Q: What does r²SCAN give for tetragonal Sr2Ag4InGa3 (space group P-4m2, #115)?
A: The average volume of strontium atoms by Bader partitioning is 20.0 Å3, the average volume of silver atoms by Bader partitioning is 24.7 Å3, the average volume of indium atoms by Bader partitioning is 24.5 Å3 and the average volume of gallium atoms by Bader partitioning is 21.1 Å3.

Q: What does r²SCAN give for tetragonal Hf4Ru5Al (space group P4/mmm, #123)?
A: The average volume of hafnium atoms by Bader partitioning is 12.6 Å3, the average volume of ruthenium atoms by Bader partitioning is 20.9 Å3 and the average volume of aluminum atoms by Bader partitioning is 7.0 Å3.

Q: What does r²SCAN give for monoclinic Sc2Ta4C3P3 (space group C2/c, #15)?
A: The average volume of scandium atoms by Bader partitioning is 9.2 Å3, the average volume of tantalum atoms by Bader partitioning is 12.4 Å3, the average volume of carbon atoms by Bader partitioning is 13.2 Å3 and the average volume of phosphorus atoms by Bader partitioning is 19.7 Å3.

Q: What does r²SCAN give for La6Pd13Zn4 (space group Im-3m)?
A: The average volume of lanthanum atoms by Bader partitioning is 21.2 Å3, the average volume of palladium atoms by Bader partitioning is 20.5 Å3 and the average volume of zinc atoms by Bader partitioning is 16.0 Å3.

Task: estimate the r²SCAN result for Ca2Pd2ZnGa (space group Ibam).
Answer: average volume of calcium atoms by Bader partitioning 15.3 Å3, average volume of palladium atoms by Bader partitioning 31.8 Å3, average volume of zinc atoms by Bader partitioning 16.0 Å3 and average volume of gallium atoms by Bader partitioning 16.6 Å3

Task: estimate the r²SCAN result for tetragonal Cu2AgZn2 (space group P4/mbm, #127).
Answer: average volume of copper atoms by Bader partitioning 12.9 Å3, average volume of silver atoms by Bader partitioning 17.4 Å3 and average volume of zinc atoms by Bader partitioning 12.6 Å3

Task: estimate the r²SCAN+U result for triclinic Na2Cu3Ge4O12 (space group P-1, #2).
Answer: average volume of sodium atoms by Bader partitioning 8.0 Å3, average volume of copper atoms by Bader partitioning 10.8 Å3, average volume of germanium atoms by Bader partitioning 7.8 Å3 and average volume of oxygen atoms by Bader partitioning 14.7 Å3

Q: What does r²SCAN give for tetragonal Rh3CuIn4 (space group I4/mmm, #139)?
A: The average volume of rhodium atoms by Bader partitioning is 18.4 Å3, the average volume of copper atoms by Bader partitioning is 14.0 Å3 and the average volume of indium atoms by Bader partitioning is 15.8 Å3.

Q: What does r²SCAN give for cubic TiW7 (space group Im-3m, #229)?
A: The average volume of titanium atoms by Bader partitioning is 9.3 Å3 and the average volume of tungsten atoms by Bader partitioning is 16.7 Å3.

Q: What does r²SCAN give for Co25Si9 (space group P-3)?
A: The average volume of cobalt atoms by Bader partitioning is 10.8 Å3 and the average volume of silicon atoms by Bader partitioning is 10.6 Å3.

Task: estimate the r²SCAN result for MgPtCu4 (space group F-43m).
Answer: average volume of magnesium atoms by Bader partitioning 5.5 Å3, average volume of platinum atoms by Bader partitioning 22.5 Å3 and average volume of copper atoms by Bader partitioning 12.6 Å3

Q: What does r²SCAN give for rutile TaO2?
A: The average volume of tantalum atoms by Bader partitioning is 10.2 Å3 and the average volume of oxygen atoms by Bader partitioning is 12.5 Å3.

Task: estimate the r²SCAN result for cubic PdInBi (space group F-43m, #216).
Answer: average volume of palladium atoms by Bader partitioning 21.5 Å3, average volume of indium atoms by Bader partitioning 22.3 Å3 and average volume of bismuth atoms by Bader partitioning 28.5 Å3

Q: What does r²SCAN give for hexagonal YSc6Zr (space group P-6m2, #187)?
A: The average volume of yttrium atoms by Bader partitioning is 30.1 Å3, the average volume of scandium atoms by Bader partitioning is 19.9 Å3 and the average volume of zirconium atoms by Bader partitioning is 52.8 Å3.

Task: estimate the r²SCAN+rVV10 result for La3ScTe4 (space group Cmmm).
Answer: average volume of lanthanum atoms by Bader partitioning 24.6 Å3, average volume of scandium atoms by Bader partitioning 13.6 Å3 and average volume of tellurium atoms by Bader partitioning 41.5 Å3

Task: estimate the r²SCAN result for hexagonal Ti2PdAs2 (space group P63/mmc, #194).
Answer: average volume of titanium atoms by Bader partitioning 11.2 Å3, average volume of palladium atoms by Bader partitioning 17.2 Å3 and average volume of arsenic atoms by Bader partitioning 22.3 Å3

Q: What does r²SCAN+rVV10 give for orthorhombic AsCl3 (space group P212121, #19)?
A: The average volume of arsenic atoms by Bader partitioning is 18.4 Å3 and the average volume of chlorine atoms by Bader partitioning is 30.3 Å3.

Q: What does r²SCAN give for monoclinic La2CrVS6 (space group P21/c, #14)?
A: The average volume of lanthanum atoms by Bader partitioning is 20.0 Å3, the average volume of chromium atoms by Bader partitioning is 9.8 Å3, the average volume of vanadium atoms by Bader partitioning is 9.9 Å3 and the average volume of sulfur atoms by Bader partitioning is 24.5 Å3.

Q: What does r²SCAN give for trigonal CaAl2Si2O8 (space group P-3c1, #165)?
A: The average volume of calcium atoms by Bader partitioning is 12.4 Å3, the average volume of aluminum atoms by Bader partitioning is 3.5 Å3, the average volume of silicon atoms by Bader partitioning is 2.8 Å3 and the average volume of oxygen atoms by Bader partitioning is 17.1 Å3.

Q: What does r²SCAN give for tetragonal La2Cu2AsO2Te (space group P4mm, #99)?
A: The average volume of lanthanum atoms by Bader partitioning is 19.9 Å3, the average volume of copper atoms by Bader partitioning is 14.4 Å3, the average volume of arsenic atoms by Bader partitioning is 25.6 Å3, the average volume of oxygen atoms by Bader partitioning is 13.4 Å3 and the average volume of tellurium atoms by Bader partitioning is 34.6 Å3.

Task: estimate the r²SCAN result for monoclinic Hf2Ti4N3S3 (space group C2/c, #15).
Answer: average volume of hafnium atoms by Bader partitioning 11.6 Å3, average volume of titanium atoms by Bader partitioning 9.3 Å3, average volume of nitrogen atoms by Bader partitioning 12.1 Å3 and average volume of sulfur atoms by Bader partitioning 19.8 Å3

Q: What does r²SCAN give for orthorhombic NiPu2HfS5 (space group Cmc21, #36)?
A: The average volume of nickel atoms by Bader partitioning is 11.9 Å3, the average volume of plutonium atoms by Bader partitioning is 19.5 Å3, the average volume of hafnium atoms by Bader partitioning is 12.5 Å3 and the average volume of sulfur atoms by Bader partitioning is 22.3 Å3.

Task: estimate the r²SCAN result for Zn3(AsO4)2 (space group P21/c).
Answer: average volume of zinc atoms by Bader partitioning 9.9 Å3, average volume of arsenic atoms by Bader partitioning 7.5 Å3 and average volume of oxygen atoms by Bader partitioning 14.4 Å3

Task: estimate the r²SCAN result for orthorhombic Sc5Pt2Te2 (space group Cmce, #64).
Answer: average volume of scandium atoms by Bader partitioning 11.9 Å3, average volume of platinum atoms by Bader partitioning 31.9 Å3 and average volume of tellurium atoms by Bader partitioning 39.6 Å3

Task: estimate the r²SCAN result for Ba2Zn3GaAl4 (space group P-4m2).
Answer: average volume of barium atoms by Bader partitioning 26.2 Å3, average volume of zinc atoms by Bader partitioning 24.0 Å3, average volume of gallium atoms by Bader partitioning 26.1 Å3 and average volume of aluminum atoms by Bader partitioning 18.5 Å3

Task: estimate the r²SCAN+rVV10 result for CsNa5Te3 (space group Cmcm).
Answer: average volume of cesium atoms by Bader partitioning 44.8 Å3, average volume of sodium atoms by Bader partitioning 11.0 Å3 and average volume of tellurium atoms by Bader partitioning 66.9 Å3

Q: What does r²SCAN give for trigonal ZnNb6Te8 (space group P-3, #147)?
A: The average volume of zinc atoms by Bader partitioning is 28.1 Å3, the average volume of niobium atoms by Bader partitioning is 16.1 Å3 and the average volume of tellurium atoms by Bader partitioning is 30.4 Å3.

Q: What does r²SCAN give for tetragonal SrAu2Zn2 (space group I4/mmm, #139)?
A: The average volume of strontium atoms by Bader partitioning is 19.0 Å3, the average volume of gold atoms by Bader partitioning is 28.0 Å3 and the average volume of zinc atoms by Bader partitioning is 15.8 Å3.

Q: What does r²SCAN give for NiPt3Cu2 (space group P4/mmm)?
A: The average volume of nickel atoms by Bader partitioning is 9.7 Å3, the average volume of platinum atoms by Bader partitioning is 16.8 Å3 and the average volume of copper atoms by Bader partitioning is 10.2 Å3.

Task: estimate the r²SCAN result for orthorhombic LaIr3Si2 (space group Imma, #74).
Answer: average volume of lanthanum atoms by Bader partitioning 19.4 Å3, average volume of iridium atoms by Bader partitioning 20.3 Å3 and average volume of silicon atoms by Bader partitioning 9.8 Å3

Q: What does r²SCAN give for monoclinic La2Fe2Ga2C (space group C2/m, #12)?
A: The average volume of lanthanum atoms by Bader partitioning is 22.5 Å3, the average volume of iron atoms by Bader partitioning is 15.4 Å3, the average volume of gallium atoms by Bader partitioning is 22.5 Å3 and the average volume of carbon atoms by Bader partitioning is 14.4 Å3.

Q: What does r²SCAN give for MnP-type WP (space group Pnma, #62)?
A: The average volume of tungsten atoms by Bader partitioning is 13.7 Å3 and the average volume of phosphorus atoms by Bader partitioning is 15.3 Å3.